Simulation summary

With LAK with a full core hole on r2SCAN geometries, we obtain for an O atom (of a hydroxyl; neighbours In at 2.12 Å (which has 6 O), In at 2.14 Å (6 O); H at 0.978 Å; 0.98 Å from the defect) at interstitial H (charge +1; as a hydroxyl; nearest metals Zn at 2.3 Å, In at 2.5 Å, In at 2.6 Å, In at 2.8 Å and In at 2.9 Å) in amorphous indium zinc oxide with an atomic In:Zn ratio of 1:2 (broadening of 1 eV, energy axis shifted so the ZnO peak matches experiment) (remark: such values missed their lab check; a learned potential made the glass) a leading-edge position of the O K-edge XAS at σ_abs = 0.25 Mb of 533.22 eV, a normalized first moment of the O K-edge XAS spectrum over 528–548 eV of 539.41 eV, an E_peak (O K-edge XAS, peak 1 of 4) of 534.6 eV, an O K-edge NEXAFS peak energy (2nd peak out of 4) of 536.5 eV, a position of the 3rd of 4 oxygen K-edge X-ray absorption peaks of 537.7 eV and an oxygen K-edge absorption peak energy (4th of 4 peaks) of 540.2 eV.

Calculations on an O atom (neighbours Zn at 1.89 Å (which has 4 O), Zn at 1.92 Å (4 O), Zn at 2.00 Å (4 O), Zn at 2.13 Å (3 O); 3.31 Å from the defect) at an O vacancy (charge 0; the missing O was bonded to 1 Ga and 2 Zn; nearest metals Zn at 1.6 Å, Zn at 1.6 Å, Ga at 1.6 Å, Zn at 3.3 Å and Zn at 3.4 Å) in amorphous Ga-Zn oxide (Ga:Zn = 1:2) (1 eV broadening, energy scale calibrated to ZnO's measured peak) with LAK with a full core hole on r2SCAN geometries (remark: such values missed their lab check; a learned potential made the glass) yield a leading-edge position of the O K-edge XAS at σ_abs = 0.25 Mb of 531.83 eV, a normalized first moment of the O K-edge XAS spectrum over 528–548 eV of 538.66 eV, an E_peak (O K-edge XAS, peak 1 of 3) of 534.4 eV, an O K-edge NEXAFS peak energy (2nd peak out of 3) of 540.3 eV and a position of the 3rd of 3 oxygen K-edge X-ray absorption peaks of 546.3 eV.

Calculations on an O atom (neighbours Ga at 1.83 Å (which has 4 O), Zn at 1.94 Å (4 O), Zn at 1.98 Å (5 O)) in amorphous gallium zinc oxide with an atomic Ga:Zn ratio of 1:5 (defect-free, melt-quenched sample 5, broadened by 1 eV, energy scale aligned to the experimental peak of ZnO) with r2SCAN with half a core hole (remark: such values missed their lab check; a learned potential made the glass) yield a leading-edge position of the O K-edge XAS at σ_abs = 0.25 Mb of 532.16 eV, a normalized first moment of the O K-edge XAS spectrum over 528–548 eV of 538.84 eV, an E_peak (O K-edge XAS, peak 1 of 4) of 536.9 eV, an O K-edge NEXAFS peak energy (2nd peak out of 4) of 540.8 eV, a position of the 3rd of 4 oxygen K-edge X-ray absorption peaks of 543.7 eV and an oxygen K-edge absorption peak energy (4th of 4 peaks) of 546.2 eV.

Calculations on an O atom (of a hydroxyl; neighbours Zn at 2.05 Å (which has 4 O), In at 2.20 Å (6 O), In at 2.50 Å (6 O); H at 0.970 Å; 0.97 Å from the defect) at interstitial H (charge +1; as a hydroxyl; nearest metals Zn at 2.4 Å, In at 2.5 Å, Zn at 2.7 Å, In at 2.7 Å and Ga at 3.0 Å) in non-crystalline In–Ga–Zn oxide with [In]:[Ga]:[Zn] = 2:1:3 (broadening of 1 eV, energy axis shifted so the ZnO peak matches experiment) with LAK with a full core hole on r2SCAN geometries (remark: such values missed their lab check; a learned potential made the glass; includes a lasting rearrangement of the glass) yield a leading-edge position of the O K-edge XAS at σ_abs = 0.25 Mb of 533.28 eV, a normalized first moment of the O K-edge XAS spectrum over 528–548 eV of 539.00 eV, an E_peak (O K-edge XAS, peak 1 of 2) of 535.4 eV and an O K-edge NEXAFS peak energy (2nd peak out of 2) of 539.6 eV.

Calculations on an O atom (neighbours Ga at 1.89 Å (which has 4 O), Ga at 1.92 Å (4 O), Ga at 1.94 Å (4 O); 2.19 Å from the defect) at an O vacancy (charge +2; the missing O was bonded to 3 Ga; nearest metals Ga at 1.7 Å, Ga at 1.9 Å, Ga at 2.5 Å, Ga at 3.3 Å and Zn at 3.3 Å) in amorphous Ga-Zn oxide (Ga:Zn = 2:1) (1 eV broadening, energy scale calibrated to ZnO's measured peak) with r2SCAN with a full core hole (remark: such values missed their lab check; a learned potential made the glass; includes a lasting rearrangement of the glass) yield a leading-edge position of the O K-edge XAS at σ_abs = 0.25 Mb of 532.59 eV, a normalized first moment of the O K-edge XAS spectrum over 528–548 eV of 538.74 eV, an E_peak (O K-edge XAS, peak 1 of 2) of 534.0 eV and an O K-edge NEXAFS peak energy (2nd peak out of 2) of 540.3 eV.

Calculations on an O atom (neighbours Ga at 1.82 Å (which has 4 O), In at 2.07 Å (5 O), In at 2.09 Å (6 O)) in amorphous In-Ga oxide (In:Ga = 1:1) (defect-free, quenched sample 7, 1 eV broadening, energy scale calibrated to ZnO's measured peak) with r2SCAN with half a core hole (remark: such values missed their lab check; a learned potential made the glass) yield a leading-edge position of the O K-edge XAS at σ_abs = 0.25 Mb of 532.05 eV, a normalized first moment of the O K-edge XAS spectrum over 528–548 eV of 539.02 eV, an E_peak (O K-edge XAS, peak 1 of 4) of 533.7 eV, an O K-edge NEXAFS peak energy (2nd peak out of 4) of 538.3 eV, a position of the 3rd of 4 oxygen K-edge X-ray absorption peaks of 544.7 eV and an oxygen K-edge absorption peak energy (4th of 4 peaks) of 547.0 eV.

With r2SCAN with half a core hole, we obtain for an O atom (neighbours Ga at 1.85 Å (which has 4 O), In at 2.06 Å (4 O), Zn at 2.06 Å (4 O); 3.37 Å from the defect) at an O vacancy (charge +2; the missing O was bonded to 1 In, 1 Ga and 1 Zn; nearest metals Ga at 2.0 Å, Zn at 2.3 Å, In at 2.8 Å, Ga at 3.1 Å and Zn at 3.1 Å) in amorphous In-Ga-Zn oxide (In:Ga:Zn = 1:4:1) (1 eV broadening, energy scale calibrated to ZnO's measured peak) (remark: such values missed their lab check; a learned potential made the glass; includes a lasting rearrangement of the glass) a leading-edge position of the O K-edge XAS at σ_abs = 0.25 Mb of 531.34 eV, a normalized first moment of the O K-edge XAS spectrum over 528–548 eV of 538.63 eV, an E_peak (O K-edge XAS, peak 1 of 3) of 534.4 eV, an O K-edge NEXAFS peak energy (2nd peak out of 3) of 536.6 eV and a position of the 3rd of 3 oxygen K-edge X-ray absorption peaks of 541.8 eV.

Calculations on an O atom (neighbours In at 2.15 Å (which has 6 O), In at 2.18 Å (6 O), Zn at 2.20 Å (5 O), In at 2.24 Å (6 O)) in non-crystalline In–Ga–Zn oxide with [In]:[Ga]:[Zn] = 4:1:1 (defect-free, melt-quenched sample 6, broadened by 1 eV, energy scale aligned to the experimental peak of ZnO) with LAK with a full core hole on r2SCAN geometries (remark: such values missed their lab check; a learned potential made the glass) yield a leading-edge position of the O K-edge XAS at σ_abs = 0.25 Mb of 531.99 eV, a normalized first moment of the O K-edge XAS spectrum over 528–548 eV of 537.86 eV, an E_peak (O K-edge XAS, peak 1 of 2) of 534.0 eV and an O K-edge NEXAFS peak energy (2nd peak out of 2) of 538.0 eV.

With r2SCAN with a full core hole, we obtain for an O atom (of a hydroxyl; neighbours In at 2.13 Å (which has 6 O), In at 2.17 Å (6 O); H at 0.980 Å; 0.98 Å from the defect) at interstitial H (charge +1; as a hydroxyl; nearest metals Ga at 2.4 Å, In at 2.5 Å, Ga at 2.6 Å, In at 2.7 Å and Ga at 2.8 Å) in amorphous indium gallium oxide with an atomic In:Ga ratio of 1:2 (broadening of 1 eV, energy axis shifted so the ZnO peak matches experiment) (remark: such values missed their lab check; a learned potential made the glass) a leading-edge position of the O K-edge XAS at σ_abs = 0.25 Mb of 533.07 eV, a normalized first moment of the O K-edge XAS spectrum over 528–548 eV of 539.09 eV, an E_peak (O K-edge XAS, peak 1 of 2) of 536.0 eV and an O K-edge NEXAFS peak energy (2nd peak out of 2) of 538.8 eV.

With LAK with a full core hole on r2SCAN geometries, we obtain for an O atom (neighbours Ga at 1.86 Å (which has 4 O), In at 2.25 Å (5 O), In at 2.35 Å (6 O), In at 2.41 Å (6 O); 2.4 Å from the defect) at an O vacancy (charge 0; the missing O was bonded to 1 In and 2 Ga; nearest metals Ga at 1.7 Å, Ga at 2.0 Å, In at 2.4 Å, In at 2.9 Å and Ga at 3.7 Å) in amorphous indium gallium oxide with an atomic In:Ga ratio of 2:1 (broadening of 1 eV, energy axis shifted so the ZnO peak matches experiment) (remark: such values missed their lab check; a learned potential made the glass; it may ionize in a larger cell) a leading-edge position of the O K-edge XAS at σ_abs = 0.25 Mb of 531.12 eV, a normalized first moment of the O K-edge XAS spectrum over 528–548 eV of 538.41 eV, an E_peak (O K-edge XAS, peak 1 of 3) of 532.9 eV, an O K-edge NEXAFS peak energy (2nd peak out of 3) of 540.0 eV and a position of the 3rd of 3 oxygen K-edge X-ray absorption peaks of 547.2 eV.

Calculations on an O atom (neighbours In at 2.09 Å (which has 4 O), In at 2.22 Å (6 O), In at 2.24 Å (6 O), In at 2.45 Å (6 O)) in amorphous In2O3 (defect-free, melt-quenched sample 7, broadened by 1 eV, energy scale aligned to the experimental peak of ZnO) with LAK with a full core hole on r2SCAN geometries (remark: such values missed their lab check; a learned potential made the glass) yield a leading-edge position of the O K-edge XAS at σ_abs = 0.25 Mb of 531.27 eV, a normalized first moment of the O K-edge XAS spectrum over 528–548 eV of 537.88 eV, an E_peak (O K-edge XAS, peak 1 of 2) of 533.7 eV and an O K-edge NEXAFS peak energy (2nd peak out of 2) of 538.5 eV.

With r2SCAN with a full core hole, we obtain for an O atom (neighbours Ga at 1.90 Å (which has 4 O), Ga at 1.96 Å (6 O), In at 2.08 Å (5 O)) in amorphous indium gallium oxide with an atomic In:Ga ratio of 3:1 (defect-free, melt-quenched sample 7, broadened by 1 eV, energy scale aligned to the experimental peak of ZnO) (remark: such values missed their lab check; a learned potential made the glass) a leading-edge position of the O K-edge XAS at σ_abs = 0.25 Mb of 531.44 eV, a normalized first moment of the O K-edge XAS spectrum over 528–548 eV of 538.55 eV, an E_peak (O K-edge XAS, peak 1 of 2) of 534.8 eV and an O K-edge NEXAFS peak energy (2nd peak out of 2) of 539.2 eV.

Calculations on the mean spectrum of 64 random O atoms in amorphous indium zinc oxide with an atomic In:Zn ratio of 2:1 (pristine structure, 1 eV smearing, energy scale set by matching the ZnO peak to experiment) with r2SCAN with half a core hole (remark: such values missed their lab check; a learned potential made the glass) yield a leading-edge position of the O K-edge XAS at σ_abs = 0.25 Mb of 531.34 eV, a normalized first moment of the O K-edge XAS spectrum over 528–548 eV of 538.45 eV, an E_peak (O K-edge XAS, peak 1 of 2) of 533.5 eV and an O K-edge NEXAFS peak energy (2nd peak out of 2) of 537.2 eV.

With r2SCAN with a full core hole, we obtain for an O atom (neighbours Zn at 1.89 Å (which has 4 O), Zn at 2.04 Å (5 O), Zn at 2.09 Å (4 O), Zn at 2.10 Å (4 O)) in amorphous In-Ga-Zn oxide (In:Ga:Zn = 1:1:2) (defect-free, quenched sample 6, 1 eV broadening, energy scale calibrated to ZnO's measured peak) (remark: such values missed their lab check; a learned potential made the glass) a leading-edge position of the O K-edge XAS at σ_abs = 0.25 Mb of 531.99 eV, a normalized first moment of the O K-edge XAS spectrum over 528–548 eV of 538.30 eV and an O K-edge absorption peak energy (single peak) of 535.3 eV.

With LAK with a full core hole on r2SCAN geometries, we obtain for an O atom (neighbours Ga at 1.85 Å (which has 5 O), Ga at 1.87 Å (4 O), Ga at 2.06 Å (5 O)) in amorphous gallium zinc oxide with an atomic Ga:Zn ratio of 5:1 (defect-free, melt-quenched sample 4, broadened by 1 eV, energy scale aligned to the experimental peak of ZnO) (remark: such values missed their lab check; a learned potential made the glass) a leading-edge position of the O K-edge XAS at σ_abs = 0.25 Mb of 532.46 eV, a normalized first moment of the O K-edge XAS spectrum over 528–548 eV of 538.89 eV, an E_peak (O K-edge XAS, peak 1 of 3) of 534.2 eV, an O K-edge NEXAFS peak energy (2nd peak out of 3) of 538.4 eV and a position of the 3rd of 3 oxygen K-edge X-ray absorption peaks of 543.8 eV.

With r2SCAN with a full core hole, we obtain for an O atom (neighbours Ga at 1.89 Å (which has 5 O), Ga at 1.95 Å (6 O), Ga at 2.02 Å (5 O)) in amorphous In-Ga oxide (In:Ga = 1:5) (defect-free, quenched sample 8, 1 eV broadening, energy scale calibrated to ZnO's measured peak) (remark: such values missed their lab check; a learned potential made the glass) a leading-edge position of the O K-edge XAS at σ_abs = 0.25 Mb of 532.14 eV, a normalized first moment of the O K-edge XAS spectrum over 528–548 eV of 538.81 eV, an E_peak (O K-edge XAS, peak 1 of 4) of 534.1 eV, an O K-edge NEXAFS peak energy (2nd peak out of 4) of 536.7 eV, a position of the 3rd of 4 oxygen K-edge X-ray absorption peaks of 539.1 eV and an oxygen K-edge absorption peak energy (4th of 4 peaks) of 544.5 eV.

Calculations on an O atom (neighbours Ga at 1.98 Å (which has 5 O), In at 2.11 Å (5 O), In at 2.20 Å (6 O), In at 2.32 Å (6 O)) in amorphous In-Ga-Zn oxide (In:Ga:Zn = 2:1:1) (defect-free, quenched sample 8, 1 eV broadening, energy scale calibrated to ZnO's measured peak) with r2SCAN with half a core hole (remark: such values missed their lab check; a learned potential made the glass) yield a leading-edge position of the O K-edge XAS at σ_abs = 0.25 Mb of 531.72 eV, a normalized first moment of the O K-edge XAS spectrum over 528–548 eV of 538.79 eV, an E_peak (O K-edge XAS, peak 1 of 2) of 533.6 eV and an O K-edge NEXAFS peak energy (2nd peak out of 2) of 539.6 eV.

With r2SCAN with a full core hole, we obtain for an O atom (neighbours Zn at 1.87 Å (which has 4 O), Zn at 2.01 Å (4 O), Zn at 2.01 Å (4 O), Zn at 2.08 Å (4 O)) in amorphous gallium zinc oxide with an atomic Ga:Zn ratio of 1:1 (defect-free quenched model 8 in its rearranged, lower-energy state, convolved with a 1 eV broadening function, energy axis calibrated on the observed ZnO peak) (remark: such values missed their lab check; a learned potential made the glass) a leading-edge position of the O K-edge XAS at σ_abs = 0.25 Mb of 532.03 eV, a normalized first moment of the O K-edge XAS spectrum over 528–548 eV of 538.83 eV, an E_peak (O K-edge XAS, peak 1 of 3) of 535.0 eV, an O K-edge NEXAFS peak energy (2nd peak out of 3) of 538.2 eV and a position of the 3rd of 3 oxygen K-edge X-ray absorption peaks of 544.6 eV.

Calculations on an O atom (neighbours Ga at 1.87 Å (which has 4 O), Zn at 1.94 Å (4 O), In at 2.13 Å (5 O); 2.86 Å from the defect) at an O vacancy (charge +2; the missing O was bonded to 1 In and 2 Zn; nearest metals Zn at 1.9 Å, Zn at 2.2 Å, Zn at 2.6 Å, In at 3.0 Å and In at 3.4 Å) in non-crystalline In–Ga–Zn oxide with [In]:[Ga]:[Zn] = 1:1:4 (broadening of 1 eV, energy axis shifted so the ZnO peak matches experiment) with LAK with a full core hole on r2SCAN geometries (remark: such values missed their lab check; a learned potential made the glass) yield a leading-edge position of the O K-edge XAS at σ_abs = 0.25 Mb of 531.42 eV, a normalized first moment of the O K-edge XAS spectrum over 528–548 eV of 538.41 eV, an E_peak (O K-edge XAS, peak 1 of 3) of 534.8 eV, an O K-edge NEXAFS peak energy (2nd peak out of 3) of 536.7 eV and a position of the 3rd of 3 oxygen K-edge X-ray absorption peaks of 544.9 eV.

With r2SCAN with half a core hole, we obtain for an O atom (neighbours In at 2.12 Å (which has 5 O), In at 2.14 Å (6 O), In at 2.16 Å (5 O)) in amorphous indium zinc oxide with an atomic In:Zn ratio of 1:1 (defect-free, melt-quenched sample 7, broadened by 1 eV, energy scale aligned to the experimental peak of ZnO) (remark: such values missed their lab check; a learned potential made the glass) a leading-edge position of the O K-edge XAS at σ_abs = 0.25 Mb of 530.74 eV, a normalized first moment of the O K-edge XAS spectrum over 528–548 eV of 538.05 eV, an E_peak (O K-edge XAS, peak 1 of 3) of 533.0 eV, an O K-edge NEXAFS peak energy (2nd peak out of 3) of 536.3 eV and a position of the 3rd of 3 oxygen K-edge X-ray absorption peaks of 539.7 eV.

Calculations on an O atom (neighbours Zn at 1.93 Å (which has 4 O), Zn at 1.98 Å (4 O), Zn at 1.99 Å (4 O), Zn at 2.00 Å (4 O)) in non-crystalline In–Ga–Zn oxide with [In]:[Ga]:[Zn] = 1:3:2 (defect-free, melt-quenched sample 7, broadened by 1 eV, energy scale aligned to the experimental peak of ZnO) with r2SCAN with a full core hole (remark: such values missed their lab check; a learned potential made the glass) yield a leading-edge position of the O K-edge XAS at σ_abs = 0.25 Mb of 532.23 eV, a normalized first moment of the O K-edge XAS spectrum over 528–548 eV of 538.60 eV, an E_peak (O K-edge XAS, peak 1 of 3) of 534.4 eV, an O K-edge NEXAFS peak energy (2nd peak out of 3) of 537.9 eV and a position of the 3rd of 3 oxygen K-edge X-ray absorption peaks of 542.9 eV.

Calculations on an O atom (neighbours Ga at 1.78 Å (which has 4 O), Ga at 1.83 Å (5 O)) in amorphous Ga2O3 (defect-free, melt-quenched sample 7, broadened by 1 eV, energy scale aligned to the experimental peak of ZnO) with LAK with a full core hole on r2SCAN geometries (remark: such values missed their lab check; a learned potential made the glass) yield a leading-edge position of the O K-edge XAS at σ_abs = 0.25 Mb of 532.00 eV, a normalized first moment of the O K-edge XAS spectrum over 528–548 eV of 538.20 eV, an E_peak (O K-edge XAS, peak 1 of 3) of 534.5 eV, an O K-edge NEXAFS peak energy (2nd peak out of 3) of 536.6 eV and a position of the 3rd of 3 oxygen K-edge X-ray absorption peaks of 540.7 eV.

With r2SCAN with half a core hole, we obtain for an O atom (neighbours Ga at 1.85 Å (which has 4 O), Ga at 1.85 Å (4 O), In at 2.26 Å (5 O); 2.37 Å from the defect) at an O vacancy (charge +2; the missing O was bonded to 2 Ga and 1 Zn; nearest metals Ga at 2.1 Å, Ga at 2.7 Å, Zn at 2.7 Å, Ga at 3.4 Å and Zn at 3.9 Å) in amorphous InGaZnO4 quenched at 270 K/ps (broadening of 1 eV, energy axis shifted so the ZnO peak matches experiment) (remark: such values missed their lab check; a learned potential made the glass) a leading-edge position of the O K-edge XAS at σ_abs = 0.25 Mb of 532.53 eV, a normalized first moment of the O K-edge XAS spectrum over 528–548 eV of 538.86 eV, an E_peak (O K-edge XAS, peak 1 of 3) of 535.0 eV, an O K-edge NEXAFS peak energy (2nd peak out of 3) of 538.9 eV and a position of the 3rd of 3 oxygen K-edge X-ray absorption peaks of 545.8 eV.

Calculations on an O atom (neighbours Zn at 1.84 Å (which has 4 O), Zn at 1.98 Å (4 O), Zn at 2.05 Å (5 O), In at 2.16 Å (6 O)) in amorphous In-Zn oxide (In:Zn = 1:5) (defect-free, quenched sample 3, 1 eV broadening, energy scale calibrated to ZnO's measured peak) with LAK with a full core hole on r2SCAN geometries (remark: such values missed their lab check; a learned potential made the glass) yield a leading-edge position of the O K-edge XAS at σ_abs = 0.25 Mb of 531.88 eV, a normalized first moment of the O K-edge XAS spectrum over 528–548 eV of 538.93 eV, an E_peak (O K-edge XAS, peak 1 of 4) of 533.6 eV, an O K-edge NEXAFS peak energy (2nd peak out of 4) of 537.6 eV, a position of the 3rd of 4 oxygen K-edge X-ray absorption peaks of 541.0 eV and an oxygen K-edge absorption peak energy (4th of 4 peaks) of 545.1 eV.